Calculated properties

With DFT (LDA), we obtain for BaSrIrO4 (I4mm, tetragonal) (uniaxially strained by -4.5% along [100]) a density of states within about 0.2 eV of the Fermi level of 0.321 states/eV per atom.